transition-state theory on optB88-vdW//r2SCAN+rVV10 predicts that bis(ethylbenzene)molybdenum adsorbed on O-covered TiN(111) (1 ML O in the sites the next N layer would occupy), 1/3 of the O carrying H (1.62 nm² cell) (remark: not checked against measurements) has an Arrhenius E_a for molecular desorption at 250 °C of 1.38 eV, a log10 of the first-order rate constant for molecular desorption in s⁻¹ at 150 °C of 2.0, a log10 of the first-order rate constant for molecular desorption in s⁻¹ at 250 °C of 5.2, a log10 of the first-order rate constant for molecular desorption in s⁻¹ at 350 °C of 7.3 and a log10 of the first-order rate constant for molecular desorption in s⁻¹ at 450 °C of 8.8.
transition-state theory on HSE06-D3(BJ)//r2SCAN+rVV10 gives the reaction O-H* + SiH3(nBu) → O-SiH2(nBu)* + H2 (SiH3(nBu) = butylsilane) on amorphous HfO2 with 6.7 OH per nm² (1.19 nm² cell, gas at 10 Pa) (remark: not checked against measurements; one patch of a glass that a learned potential made) a log10 k in s⁻¹ for the product desorption step at 250 °C of 12.9.
RPBE//r2SCAN+rVV10 predicts that H2O adsorbed on a full inhibitor layer of 1,3-dimethylimidazol-2-ylidene (bound by IMe → C5H7N2* + ½ H2; 3.4 per nm²) on bare Cu(111) (1.48 nm² cell) (remark: r2SCAN+rVV10 missed its lab check on layers' densities and losses) has an E_ads of the molecule (negative = bound) of -0.03 eV.
r2SCAN+rVV10 predicts that the reaction Ru(EtCp)2 → C14H17Ru* + H* (by C-H scission; Ru(EtCp)2 = bis(ethylcyclopentadienyl)ruthenium) at a full inhibitor layer of acetone (bound by acetone → C3H5O* + ½ H2; 4.4 per nm²) on bare Ru(0001) (1.57 nm² cell) (remark: not checked against measurements; a spectator ligand has slipped on or left its metal; an unconfirmed saddle; the inhibitors move aside, over an unknown barrier) has a saddle-point energy relative to the isolated reactants of 2.23 eV, a surface reaction barrier starting from the adsorbed state of 3.05 eV and an E_TS(inhibited) − E_TS(uninhibited), each at its best site of 4.53 eV.
r2SCAN+rVV10 predicts that tetraisopropoxohafnium adsorbed on a full inhibitor layer of aniline (bound by aniline → C6H6N* + ½ H2; 2.7 per nm²), less one molecule per cell, on W(110) (clean surface) (1.48 nm² cell) (remark: not checked against measurements) has an E_ads of the molecule (negative = bound) of -1.47 eV.
transition-state theory on rev-vdW-DF2//r2SCAN+rVV10 gives the reaction O-[C6H15Si]* + Ru(EtCp)2 → O-Ru(EtCp)* + [C6H15Si]EtCp (Ru(EtCp)2 = bis(ethylcyclopentadienyl)ruthenium) at a full inhibitor layer of (tert-butyl)(dimethylamino)dimethylsilane (bound by SiMe2(tBu)(NMe2) + H* → SiC6H15* + C2H7N; 2.1 per nm²), less one molecule per cell, on amorphous SiO₂ with 4.1 OH/nm² (1.45 nm² cell, gas at 10 Pa) (remark: not checked against measurements; from a constrained structure, not a true saddle; one patch of a glass that a learned potential made; the final products' energy is unknown; the slab has a lower form; with estimated vibrations) a common logarithm of the net per-site reaction rate in s⁻¹ at 150 °C, competition from other reactions ignored of -55.2, a common logarithm of the net per-site reaction rate in s⁻¹ at 250 °C, competition from other reactions ignored of -45.3 and a common logarithm of the net per-site reaction rate in s⁻¹ at 350 °C, competition from other reactions ignored of -38.5.
transition-state theory on HSE06-D3(BJ)//r2SCAN+rVV10 predicts that GaCl3 adsorbed on a full inhibitor layer of aniline (bound by aniline + OH* → C6H6N* + H2O; 4.5 per nm²), less one molecule per cell, on amorphous Al₂O₃ with 7.2 OH/nm² (1.11 nm² cell) (remark: not checked against measurements; it binds more strongly between the inhibitors; one patch of a glass that a learned potential made; rates may be too high at low temperature; the slab has a lower form; with estimated vibrations) has an Arrhenius E_a for molecular desorption at 250 °C of 1.26 eV, a log10 of the first-order rate constant for molecular desorption in s⁻¹ at 150 °C of 3.5, a log10 of the first-order rate constant for molecular desorption in s⁻¹ at 250 °C of 6.4 and a log10 of the first-order rate constant for molecular desorption in s⁻¹ at 350 °C of 8.3.
transition-state theory on r2SCAN+rVV10 predicts that the reaction MoCl5 → MoCl4* + Cl* at a full inhibitor layer of acetic acid (bound by AcOH + OH* → C2H3O2* + H2O; 3.4 per nm²), less one molecule per cell, on OH-terminated a-WO₃ (4.1 OH/nm²) as a model for tungsten native oxide (1.46 nm² cell, gas at 10 Pa) (remark: not checked against measurements; a higher saddle may lie on the way; an unconfirmed saddle; one patch of a glass that a learned potential made; with estimated vibrations) has an Arrhenius activation energy for reaction from the adsorbed state (400 °C) of 0.56 eV, a log10 of the forward prefactor in s⁻¹ at 400 °C, with the adsorbed state as the initial state of 12.5, a base-10 logarithm of the unimolecular rate constant from the adsorbed state in s⁻¹ at 400 °C of 8.3, a log10 of the backward rate constant (s⁻¹) at 400 °C of 6.9 and a log10 of the forward turnover frequency in s⁻¹ at 400 °C, neglecting the reverse reaction of 2.6.